Computed values

tetragonal In3Pd12Sb (P4/mmm, #123), neutral point defect Vac_Pd (site 5 of 5), periodic cell with 32 atoms / r2SCAN meta-GGA / DOS near E_F (about ±0.4 eV): 0.565 states/eV per atom
Nb14PtSn (Cmmm), neutral Pt-on-Nb antisite (site 2 of 6), 32-atom cell / HSE06 hybrid DFT / DOS near E_F (about ±0.4 eV): 0.710 states/eV per atom
monoclinic MoZr2SnS8 (C2/m, #12), neutral point defect Vac_Zr, periodic cell with 24 atoms / mBEEF / DOS near E_F (about ±0.4 eV): 0.257 states/eV per atom
orthorhombic Al5Co6Nb (Cmmm, #65) / r2SCAN meta-GGA / DOS near E_F (about ±0.4 eV): 0.395 states/eV per atom / spin polarization near E_F: 47.84 % / maximum local spin moment: 0.630 Bohr magnetons
YFe2SiP (I4mm) / MGGAC / DOS near E_F (about ±0.4 eV): 0.563 states/eV per atom
rhombohedral AlAg (R-3m, #166), point defect Cd_Al (next to 3 Ag and 9 Al), 1 out of 16 / r2SCAN+SOC / DOS near E_F (about ±0.4 eV): 0.275 states/eV per atom
monoclinic Zr3Fe2Si4 (C2/m, #12), point defect Ti_Zr (13-fold site), 1 out of 9 / HSE06 hybrid DFT / DOS near E_F (about ±0.4 eV): 0.347 states/eV per atom
WPt14Pd (P4/mmm), neutral W-on-Pt antisite (site 2 of 5), 32-atom cell / HSE06 hybrid DFT / DOS near E_F (about ±0.4 eV): 0.818 states/eV per atom
orthorhombic Fe10CrV3 (Amm2, #38) / r2SCAN meta-GGA (remark: doubtful) / DOS near E_F (about ±0.4 eV): 0.566 states/eV per atom / spin polarization near E_F: -29.68 % / maximum local spin moment: 2.792 Bohr magnetons
monoclinic Co5Nb (C2/c, #15), point defect Ru_Co (next to 10 Co and 2 Nb), 1 out of 30 / r2SCAN meta-GGA / DOS near E_F (about ±0.4 eV): 0.964 states/eV per atom / spin polarization near E_F: -52.39 % / total spin magnetic moment of the cell: 40.37 Bohr magnetons / maximum local spin moment: 1.702 Bohr magnetons
KTiF2Cl2 (P4/mmm), Na substituting for K, 1 in 4 / HSE06 hybrid DFT / DOS near E_F (about ±0.4 eV): 0.000 states/eV per atom / total spin magnetic moment of the cell: 4 Bohr magnetons / maximum local spin moment: 0.777 Bohr magnetons
rhombohedral Au3NiAs8 (R-3, #148), point defect Pd_Au, doped with 8.33% palladium / r2SCAN meta-GGA / DOS near E_F (about ±0.4 eV): 0.394 states/eV per atom
cubic AuTi3H3 (Pm-3n, #223) / MS0 / DOS near E_F (about ±0.4 eV): 0.409 states/eV per atom
tetragonal Pd5Ti3 (P4/mmm, #123), point defect Pb_Ti (next to 10 Pd and 4 Ti), 1 out of 12 / HSE06 hybrid DFT / DOS near E_F (about ±0.4 eV): 0.514 states/eV per atom
GeSi7C2 (R3m), neutral C vacancy (next to 3 Ge and 1 Si), 30-atom cell / HSE06 hybrid DFT / DOS near E_F (about ±0.4 eV): 0.104 states/eV per atom
tetragonal Pd12Sc3Sb (P4/mmm, #123), neutral point defect Vac_Sc (site 2 of 2), periodic cell with 32 atoms / DFT (PBEsol) / DOS near E_F (about ±0.4 eV): 0.701 states/eV per atom
cubic Ru7Sc4Ge6 (Im-3m, #229), point defect Ir_Ru (6-fold site), 1 out of 14 / MVS / DOS near E_F (about ±0.4 eV): 0.679 states/eV per atom
hexagonal Co6MnP4 (P-6m2, #187) / HSE06 hybrid DFT / DOS near E_F (about ±0.4 eV): 0.228 states/eV per atom / spin polarization near E_F: 40.19 % / maximum local spin moment: 4.250 Bohr magnetons
triclinic Ag3MgBa3 (P-1, #2), neutral point defect Vac_Mg, periodic cell with 28 atoms / HSE06 hybrid DFT / DOS near E_F (about ±0.4 eV): 0.590 states/eV per atom
tetragonal NiPtRh2 (P4/mmm, #123), point defect Fe_Pt, 1 out of 8 / DFT (PBEsol) / DOS near E_F (about ±0.4 eV): 1.421 states/eV per atom / total spin magnetic moment of the cell: 15.63 Bohr magnetons / maximum local spin moment: 2.744 Bohr magnetons
hexagonal ZrHfSbAs (P63mc, #186), neutral point defect Sb_As, periodic cell with 32 atoms / DFT (PBEsol) / DOS near E_F (about ±0.4 eV): 0.300 states/eV per atom
rhombohedral RuKO3 (R-3m, #166) / rSCAN / DOS near E_F (about ±0.4 eV): 0.375 states/eV per atom
Cd2SnSiAs4 (I-42m), neutral Si-on-As antisite, 32-atom cell / HSE06 hybrid DFT / DOS near E_F (about ±0.4 eV): 0.163 states/eV per atom
tetragonal MgLiLa3Sr (I4/mmm, #139) / mBEEF / DOS near E_F (about ±0.4 eV): 1.334 states/eV per atom
hexagonal Ni3PdCaB (P6/mmm, #191) / SCAN+rVV10 / DOS near E_F (about ±0.4 eV): 0.559 states/eV per atom
trigonal InZnAg (P3m1, #156), point defect Mg_In, 1 out of 9 / HSE06 hybrid DFT (remark: doubtful) / DOS near E_F (about ±0.4 eV): 0.259 states/eV per atom
Ti2SiMoC4 (P3m1), N substituting for C (next to 1 Si and 3 Ti), 1 in 16 / DFT (PBEsol) / DOS near E_F (about ±0.4 eV): 0.357 states/eV per atom
tetragonal SnCo2Mg (P4/mmm, #123) / r2SCAN meta-GGA / DOS near E_F (about ±0.4 eV): 0.548 states/eV per atom
tetragonal Ir5W4Ta (P4/mmm, #123), neutral point defect Vac_W (site 2 of 2), periodic cell with 40 atoms / MS0 / DOS near E_F (about ±0.4 eV): 0.592 states/eV per atom
orthorhombic Co3RhLa2As4 (C222, #21), point defect Bi_As (site 1 of 3), 1 out of 12 / DFT (PBEsol) / DOS near E_F (about ±0.4 eV): 0.652 states/eV per atom / spin polarization near E_F: 3.53 % / total spin magnetic moment of the cell: 2.606 Bohr magnetons / maximum local spin moment: 0.805 Bohr magnetons
Chevrel-phase Mo6SrSe8, point defect P_Se (3-fold site), 1 out of 16 / DFT (PBEsol) / DOS near E_F (about ±0.4 eV): 0.444 states/eV per atom
monoclinic In5P3As2 (C2/m, #12), point defect Sn_P (site 2 of 2), 1 out of 9 / HSE06 hybrid DFT / DOS near E_F (about ±0.4 eV): 0.387 states/eV per atom